DFT results

r²SCAN+rVV10 gives a surface N atom (bonded to 2 H and Si, and to In of the adsorbate; donating 2 H bonds to N; 0.1 Å below the adsorbate-free surface's top heavy atom) beside intact adsorbed InCl3 on β-Si3N4(0001) (6.0 NH2/nm², 6.0 NH/nm²) (adsorbed at a surface density of 0.67 × 10¹⁴ per cm²) a shortest N–H bond length of 1.02 Å, a distance from N to its farthest bonded H neighbor of 1.04 Å, a N–Si bond length of 1.79 Å, a r(N_surf–In_ads) of 2.18 Å and a closest H···N contact among donated hydrogen bonds of 1.85 Å.
r²SCAN+rVV10 gives a surface N atom (bonded to 3 H and Si; donating an H bond to Br, donating an H bond to N; level with the adsorbate-free surface's top heavy atom) beside reacted HBr (split into Br (with no bond to the surface) and H (on N)) on Si(100)-(2×1), with one NH2 and one H on each dimer, and every NH2 on the same side of the row (coverage 0.85 per nm²) (remark: other products may be lower) a shortest N–H bond length of 1.02 Å, a distance from N to its farthest bonded H neighbor of 1.07 Å, a N–Si bond length of 1.87 Å, a H···acceptor distance of the hydrogen bond donated to N of 2.16 Å and a H···acceptor distance of the hydrogen bond donated to Br of 2.07 Å.
r²SCAN+rVV10 predicts that a surface N atom (bonded to 2 H and Si, and to Hf of the adsorbate; donating an H bond to N; 0.4 Å below the adsorbate-free surface's top heavy atom) beside the adsorbed product of the step N-H* + Hf(NEtMe)4 → N-Hf(NEtMe)3* + HNEtMe on α-cristobalite SiO2(101) slab carrying 4.9 NH2 per nm² of surface (adsorbed at a surface density of 0.61 × 10¹⁴ per cm²) (remark: one of several forms of this termination; the surface is metastable, as it has a lower form; the product may have lower forms) has a shortest N–H bond length of 1.02 Å, a distance from N to its farthest bonded H neighbor of 1.03 Å, a N–Si bond length of 1.76 Å, a r(N_surf–Hf_ads) of 2.62 Å and a H···acceptor distance of the hydrogen bond donated to N of 2.37 Å.